Calculated properties

| Crystal | Space group | System | Functional | Remark | Result |
|---|---|---|---|---|---|
| a-In–Ga–Zn–O with cation ratio In:Ga:Zn = 2:1:1 | - | O atom (neighbours Ga at 1.83 Å (which has 4 O), Ga at 1.91 Å (5 O), In at 2.07 Å (6 O)), pristine, quenched model 6 | r2SCAN | not checked against measurements; a learned potential made the glass | initial-state O 1s core-level shift (CLS) from the mean O binding energy in the defect-free film 0.29 eV |
| IGZO (InGaZnO4) | P2/m | Sn on the Ga site adjacent to an O-site vacancy, ordered rows of gallium and zinc, defect charge +1, at the oxygen position 1.88 to 2.15 Å from 2 Ga and 1.97 Å from 2 Zn | r2SCAN | such values missed their lab check, which had only other elements | mean initial-state Zn 2p binding energy shift of 2 atoms at 2.4 Å from the defect centre, relative to the pristine crystal 1.21 eV; initial-state ΔBE(Ga 2p) vs. defect-free crystal (single atom at r = 2.7 Å from defect center) 0.66 eV; mean initial-state Ga 2p binding energy shift of 2 atoms at 3.5 Å from the defect centre, relative to the pristine crystal 0.30 eV |
| gaseous Ni(C12H28NP2SeTe)2 (C12H28NP2SeTe has SMILES CC(C)P(=[Se])(N=P([Te-])(C(C)C)C(C)C)C(C)C) | - | from the crystal with space group P-1, 1 formula unit per primitive cell | r2SCAN on an unrelaxed geometry taken from a crystal | - | energy of the S = 1 state relative to the S = 0 state 63 kJ/mol |
| a Si vacancy near the interface of SiO2 on the polar faces of 4H-SiC | - | 5.8 Å into the 4H-SiC from interface 1, the Si face, (0001), of 4H-SiC against SiO2, at a site bonded to 4 C | HSE06 | one site in one model | M_tot (spin) for charge state -1 1 Bohr magnetons; smallest C-C interatomic distance across the vacant site (charge state -1) 3.29 Å; largest Hirshfeld-projected spin on any one atom, an C atom, charge state -1 0.51 Bohr magnetons |
| β-silicon nitride | P63/m | P on the Si site adjacent to P on the Si site, charge +1, spin 1/2, about C1 symmetry, nucleus: Si with 4 N at 1.72 to 1.75 Å, 5.99 Å from the atom with the most spin | DD-PBE0 on HSE06 geometries | this charge is never the stable one; the isotropic part lacks core polarization | isotropic HFCC of ²⁹Si -22.7 MHz; ²⁹Si dipolar hyperfine coupling T (A∥ = a_iso + 2T) -1.42 MHz |
| graphite(0001) | - | one impact of a neutral 5 eV Ar atom, incident at 60° from the normal, on a line that passes 1.79 Å from C at the top and 1.37 Å from C at the top, slab at 0 K, depths below the host's highest atom, negative above it | r2SCAN molecular dynamics | one trajectory, not a mean | depth of the incident particle at 1.3 fs -3.42 Å; depth of the incident particle at 15.6 fs -3.07 Å; depth of the incident particle at 28.6 fs -2.76 Å; depth of the incident particle at 41.6 fs -2.49 Å; depth of the incident particle at 57.2 fs -2.29 Å; depth of the incident particle at 59.8 fs -2.27 Å |
| the gas-phase dissociative electron attachment e⁻ + SbF2Br → SbF2⁻ + Br | - | - | PBE0-D3(BJ)//ωB97X-D3(BJ) | not checked against measurements | thermodynamic threshold energy at 0 K 1.72 eV |
| gas-phase reaction [B(SMe)3]2 → 2 B(SMe)3 | - | - | r2SCAN-D4//PBE0-D3(BJ) | not checked against measurements; the dimer is a loose pair | enthalpy change of dissociation at 298 K 29.3 kJ mol⁻¹ |
| Co(CO)2 + F⁺ + 2e⁻ channel in the electron ionization of gas-phase CoF(CO)2 | - | - | CCSD(T)//ωB97X-D3(BJ) | not checked against measurements | thermodynamic threshold energy at 0 K 21.82 eV |
| gaseous OEt | - | name: ethoxyl radical | binary-encounter-Bethe (BEB) theory on Hartree-Fock orbitals with an ωB97M-V threshold | a structure keeps a stray imaginary mode | maximum total ionisation cross section by electron impact 6.53 Å² |
| otherwise H-terminated Si(111) | - | reaction SiH4(g) → SiH3* + H* (dissociative adsorption) at two neighbouring top atoms (bare Si and bare Si), cell cross-section 1.15 nm² parallel to the surface | HSE06-D3(BJ)//r2SCAN+rVV10 | r2SCAN+rVV10 missed its lab check on barriers | Ea (relative to the adsorbed state) 0.18 eV; ΔETS with reactants at infinite separation as reference -0.14 eV; barrier for the reverse reaction 2.50 eV; overall barrier height, largest energy difference between any state and a later, higher one 0.18 eV |
| F-43m InAs host with cadmium incorporated at 1.56% of the indium lattice positions (2.8×10²⁰ cm⁻³) | - | neutral dopant superlattice, r2SCAN+rVV10 cell parameters of the undoped host | r2SCAN | the same calculation in HSE06 missed its lab check | Δm*_opt/m*_opt due to SOC (undoped host, rigid bands, same p) 21 % |
| Hf-doped wurtzite AlN with Hf on 6.25% of cation sites and charge-compensating vacancies on 2.08% of cation sites | - | zero pressure, one Al44Hf3N48 SQS | HSE06 | the same calculation in r2SCAN+rVV10 missed its lab check | ε∞ (E ⊥ c) 4.30; ion-clamped dielectric constant parallel to c 4.48 |
| Ru (0001), bare | - | reaction CoCp(CO)2 → Co(C5H5)(CO)* + CO* (CoCp(CO)2 = dicarbonyl(cyclopentadienyl)cobalt) at a full inhibitor layer of (dimethylamino)trimethylsilane (bound by SiMe3(NMe2) → SiC5H14N* + ½ H2; 1.9 per nm²), less one molecule per cell,, at a gas pressure of 10 Pa, in a 1.57 nm² simulation cell | transition-state theory on rev-vdW-DF2//r2SCAN+rVV10 | not checked against measurements; with estimated vibrations | log10 of the reactive uptake coefficient at 250 °C 0.0 |
| polar orthorhombic (Pca21) ZrO2 with Ti on 6.25% of the cation sites | - | (001) film at 0% biaxial strain, one quasi-random Zr30Ti2O64 cell, uniform polarization reversal through the tetragonal structure | HSE06 on r2SCAN+rVV10 geometries | not checked against measurements | activation barrier for ferroelectric switching 38.1 meV per formula unit |
| lone vanadium atom on a free-standing one-layer 1T-PtSe2 membrane with one missing Se atom in the top face | - | - | r2SCAN+rVV10 | this method missed its lab check | energy of the transition state for crossing the sheet, with the free atom as zero -2.55 eV; energy relative to bulk V at the transition state for passing through 2.36 eV; energy of the penetration transition state referenced to the adatom on the pristine sheet 0.39 eV |